Calculated properties

Task: estimate the harmonic transition-state theory on rev-vdW-DF2 result for the reaction SiH4* + Cl* → SiH3* + HCl* on Si-terminated ZrSi2(021) (axes c < a < b) (remark: this method missed its lab check on barriers; probably too high; only an estimate, as no saddle converged).
Answer: log10 of the forward rate constant in s⁻¹ (200 °C, per site at unit coverages) -1.5, log10 of the forward rate constant in s⁻¹ (300 °C, per site at unit coverages) 0.9, log10 of the forward rate constant in s⁻¹ (400 °C, per site at unit coverages) 2.7 and log10 of the backward rate constant in s⁻¹ (300 °C, per site at unit coverages) 6.6

Q: What does harmonic transition-state theory on r2SCAN+rVV10//rev-vdW-DF2 give for MoO2(NH2)* → MoO2* + NH2* on the Mo/N-terminated β-Mo2N(001) surface (remark: the same calculation in rev-vdW-DF2 missed its lab check on barriers)?
A: The log10 of the forward rate constant in s⁻¹ (200 °C) is 6.4, the log10 of the forward rate constant in s⁻¹ (300 °C) is 7.6, the log10 of the forward rate constant in s⁻¹ (400 °C) is 8.5 and the log10 of the backward rate constant in s⁻¹ (300 °C, per site at unit coverages) is 7.1.